First-principles data

Y_Zr substitutional defect in amorphous Zr41Si11N48, averaged over the different sites by RPBE on r2SCAN geometries (remark: not checked against measurements; a learned potential made the glass; some hops don't start from their lowest state; some hops differ from the host atom's; sites were chosen for an easy hop of the host's atom) => binding energy to a neighbouring Zr vacancy (positive if they attract) 0.13 eV, activation energy of the vacancy hop relative to Zr's own (barrier difference less binding) -0.65 eV